Cu_Si substitution at the Σ11 (113)[1-10] STGB in CaF2-type CoSi2, boundary loaded with 1.07 solute atoms per nm² / r2SCAN / smallest distance between an copper atom and any silicon atom 2.25 Å / smallest distance between an copper atom and any cobalt atom 2.34 Å / dilation normal to the GB plane relative to the clean GB -0.01 Å